{"compound": "O vacancy close to the Si(001)/HfSiO4 interface", "system": "lower Si(001) face, interface 2 with a-HfSiO4, site 2.9 Å into the HfSiO4, bonded to 3 Hf", "method": "HSE06", "remark": "one site in one model; includes a wider rearrangement of the stack; not converged with the cell's size; a lower structure may be missing; this method missed its lab check", "Et − Ev (+2/0), Si [eV]": 0.47, "(+2/0) charge transition level below the CBM of Si [eV]": 0.65, "ε(+2/0) − E_VBM, a-HfSiO4 [eV]": 3.74, "thermodynamic transition level (+2/0), energy below the conduction band minimum of amorphous HfSiO4 [eV]": 2.16}